Calculated properties

a-SiO₂/largely crystalline HfO₂ with a layer of (Dy,Ge)O_x, Dy:Ge = 75:25; r2SCAN (remark: a learned potential made the glass); threshold voltage shift ΔV_th: -0.312 V; added thickness: 2.558 Å; formation energy per cation from the crystalline oxide: -0.002 eV
amorphous silica–iridium interface; r2SCAN (remark: a learned potential made the glass); Φ_m,eff: 4.882 eV; work function of the separated electrode: 5.227 eV; unrelaxed interfacial separation energy per unit area: 0.591 J/m2
selenium replacing silicon at the interface between PtSi(001) and Si(001), 0.84×10¹⁴ atoms/cm²; HSE06 (remark: the reference site may not be converged; an idealized interface; the same calculation in r2SCAN failed its lab check); dopant segregation energy (interface minus Si bulk): -2.04 eV; interfacial segregation energy relative to bulk PtSi: -2.72 eV; dopant energy difference (PtSi interior minus Si interior): 0.68 eV
tungsten disilicide/silicon(110) stack; r2SCAN; energy per unit interface area: 1.68 J/m2
barium monogermanide/AlGaN₂(10-10) stack; r2SCAN with HSE06 band edges (remark: this method failed its lab check); Φ_Bn: 1.74 eV; Φ_Bp: 2.45 eV
amorphous Zr0.9Ti0.1O2 on 4H-SiC; r2SCAN with hybrid band edges (remark: a learned potential made the glass; this method failed a lab check: barrier for electrons); conduction band offset of Zr₀.₉Ti₀.₁O₂ with respect to 4H-SiC: 0.356 eV
palladium monotelluride (10-10) (P6₃/mmc)/molybdenum disilicide (101) (I4/mmm) interface; r2SCAN+rVV10; work of interfacial separation: 1.86 J/m2; closest atomic contact across the interface: 2.33 Å; work function of PdTe minus that of MoSi₂: -0.16 eV
In₀.₅₆₂₅Ga₀.₄₃₇₅As/In₀.₁₈₇₅Al₀.₈₁₂₅As₀.₇₅Sb₀.₂₅ heterojunction grown on In₀.₅Ga₀.₅As(001); HSE06 + SOC; conduction band offset of In₀.₁₈₇₅Al₀.₈₁₂₅As₀.₇₅Sb₀.₂₅ with respect to In₀.₅₆₂₅Ga₀.₄₃₇₅As: 0.897 eV; valence band offset of In₀.₅₆₂₅Ga₀.₄₃₇₅As with respect to In₀.₁₈₇₅Al₀.₈₁₂₅As₀.₇₅Sb₀.₂₅: 0.144 eV; calculated energy gap of In₀.₅₆₂₅Ga₀.₄₃₇₅As: 0.608 eV; calculated energy gap of In₀.₁₈₇₅Al₀.₈₁₂₅As₀.₇₅Sb₀.₂₅: 1.649 eV
R-3m Ba2NF(0001) on P-3m1 SrMg2N2(0001); r2SCAN+rVV10; work of interfacial separation: 0.59 J/m2; closest atomic contact across the interface: 1.95 Å; interface dipole barrier: -0.77 eV
Ag₃Sn(001) (Pmmn)/magnesium antimonate (100) (P4₂/mnm) interface; r2SCAN+rVV10; closest atomic contact across the interface: 2.11 Å; interface dipole barrier: -1.86 eV
Nb₃B₂(110) (P4/mbm)/gold(I) bromide (001) (P4₂/ncm) Schottky contact; r2SCAN+rVV10 with HSE06 band edges (remark: this method failed a lab check: a barrier's change between two metals on one substrate); Φ_Bn: 2.11 eV; Φ_Bp: 0.39 eV
α-In₂Se₃ monolayer (tetrahedral indium down) on a tantalum(110) electrode; r2SCAN+rVV10 with HSE06 band edges (remark: the sheet didn't stay whole; this method failed a lab check: a barrier's change between two contacts, against spectra); Φ_Bn: 0.54 eV; Φ_Bp: 0.997 eV